- tetragonal Sr2RuPbO6 [I4/m]: GGA-PBE density of states within about 0.2 eV of the Fermi level 0.260 states/eV per atom, spin polarisation near the Fermi level -75.81 %, largest spin moment on one atom 1.205 μB
- hexagonal SbVSe4 [P-6m2]: PBE+D3(BJ) density of states within about 0.2 eV of the Fermi level 0.422 states/eV per atom, spin polarisation near the Fermi level -22.38 %, largest spin moment on one atom 0.972 μB